{"compound": "α-cristobalite SiO2(101) with 4.9 single silanols per nm²", "system": "reaction O-AlMe2* + tBuOH → O-AlMe(OtBu)* + CH4 (co-reactant's ligand exchange; following O-H* + AlMe3 → O-AlMe2* + CH4; the grafted Al is bonded to one O and one OH of the surface), 1.63 nm² cell", "method": "HSE06-D3(BJ)//r2SCAN+rVV10 with a ωB97M-V cluster correction", "remark": "r2SCAN+rVV10 missed its lab check on barriers", "activation barrier (from the adsorbed state) [eV]": 1.00, "transition-state energy (relative to the separated reactants) [eV]": -0.11, "reverse barrier (from the adsorbed products) [eV]": 1.36}
{"compound": "β-Si3N4(0001) with 6.0 NH2 and 6.0 NH per nm²", "system": "etch step (*N)2(*NH)SiF + HF(g) + H2O(g) → (*N)2SiF2···*NH2 + H2O(g) (HF adding across the Si-N back bond (to *NH), with H2O as the proton's relay; biaxially strained by +4%), 1.62 nm² cell", "method": "rev-vdW-DF2//r2SCAN+rVV10", "remark": "r2SCAN+rVV10 missed its lab check on barriers; the saddle covers only part of the step", "activation barrier (from the adsorbed state) [eV]": 1.26, "overall barrier (largest rise from any state to a later one, desorption included) [eV]": 1.33}
{"compound": "germanium (100)-(2×1) surface, dimer dangling bonds each saturated by one H", "system": "reaction Ge-H* + SiH(NMe2)3 → Ge-SiH(NMe2)2* + HNMe2 (ligand exchange on a hydrogen-ended surface), 1.28 nm² cell", "method": "r2SCAN+rVV10", "remark": "not checked against measurements", "activation barrier (from the adsorbed state) [eV]": 0.76, "transition-state energy (relative to the separated reactants) [eV]": 0.19, "reverse barrier (from the adsorbed products) [eV]": 0.19}